DFT-r2SCAN predicts that Ti2TlC in P63/mmc (wavelength: 633, thickness: 10) has a chroma C* of 7, a share of sunlight that a flat surface absorbs of 46 %, a transmittance of daylight through a film 10 nm thick of 22 %, a width of the hyperbolic range of photon energy of 0.00 eV and a contrast of the reflectance between polarisations at 633 nm of 0 points.
DFT-r2SCAN predicts that Li2PtCd2 in R-3m (wavelength: 633, thickness: 10) has a chroma C* of 13, a share of sunlight that a flat surface absorbs of 24 %, a share of daylight that a film 10 nm thick passes of 41 % and a width of the hyperbolic range of photon energy of 0.00 eV.
r²SCAN+rVV10 predicts that Mg2Ga2N in P-3m1 (wavelength: 376, thickness: 10) has a chroma C* of 2, a share of sunlight that a flat surface absorbs of 34 %, a transmittance of daylight through a film 10 nm thick of 36 %, a width of the hyperbolic range of photon energy of 1.03 eV and a contrast of the reflectance between polarisations at 376 nm of 1 points.
DFT-PBEsol gives CaPdGe3 (calcium palladium germanide) in No. 107 (wavelength: 633, thickness: 10) a chroma C* of 7, a share of sunlight that a flat surface absorbs of 38 %, a transmittance of daylight through a film 10 nm thick of 21 %, a width of the hyperbolic range of photon energy of 0.00 eV and a contrast of the reflectance between polarisations at 633 nm of 4 points.
DFT-PBEsol gives PtCu2Bi in F-43m (wavelength: 633, thickness: 10) a chroma C* of 4, a share of sunlight that a flat surface absorbs of 36 %, a transmittance of daylight through a film 10 nm thick of 18 %, a width of the hyperbolic range of photon energy of 0.00 eV and a contrast of the reflectance between polarisations at 633 nm of 0 points.
DFT-PBEsol gives NiSnTe (nickel tin telluride) in No. 216 (wavelength: 633, thickness: 10) a chroma C* of 2, a share of sunlight that a flat surface absorbs of 36 %, a transmittance of daylight through a film 10 nm thick of 14 %, a width of the hyperbolic range of photon energy of 0.00 eV, a contrast of the reflectance between polarisations at 633 nm of 0 points and a mean absorption of a small sphere in water from 400 to 700 nm of 10.5 μm² per μm³.
DFT-PBE predicts that K2Ga6Ge in P6/m (wavelength: 633, thickness: 10) has a chroma C* of 3, a share of sunlight that a flat surface absorbs of 29 %, a transmittance of daylight through a film 10 nm thick of 59 %, a width of the hyperbolic range of photon energy of 2.38 eV and a contrast of the reflectance between polarisations at 633 nm of 74 points.
DFT-PBEsol gives Lu2InC (lutetium indium carbide) in No. 194 (wavelength: 633, thickness: 10) a chroma C* of 14, a share of sunlight that a flat surface absorbs of 46 %, a transmittance of daylight through a film 10 nm thick of 39 %, a width of the hyperbolic range of photon energy of 0.00 eV and a contrast of the reflectance between polarisations at 633 nm of 16 points.
DFT-r2SCAN gives Ac2PI in No. 166 (wavelength: 633, thickness: 10) a chroma C* of 31, a share of sunlight that a flat surface absorbs of 52 %, a transmittance of daylight through a film 10 nm thick of 67 %, a width of the hyperbolic range of photon energy of 0.56 eV and a contrast of the reflectance between polarisations at 633 nm of 10 points.
DFT-PBEsol predicts that zirconium silicon selenide in No. 129 (wavelength: 633, thickness: 10) has a chroma C* of 1, a share of sunlight that a flat surface absorbs of 51 %, a share of daylight that a film 10 nm thick passes of 26 % and a width of the hyperbolic range of photon energy of 0.00 eV.
DFT-PBE predicts that SrCd6Bi intermetallic in No. 123 (wavelength: 633, thickness: 10) has a chroma C* of 2, a share of sunlight that a flat surface absorbs of 18 %, a share of daylight that a film 10 nm thick passes of 25 % and a width of the hyperbolic range of photon energy of 0.00 eV.
DFT-PBEsol gives C54 NbSi2 in Fddd (wavelength: 1550, thickness: 10) a chroma C* of 2, a share of sunlight that a flat surface absorbs of 49 %, a transmittance of daylight through a film 10 nm thick of 16 %, a width of the hyperbolic range of photon energy of 0.00 eV and a contrast of the reflectance between polarisations at 1550 nm of 12 points.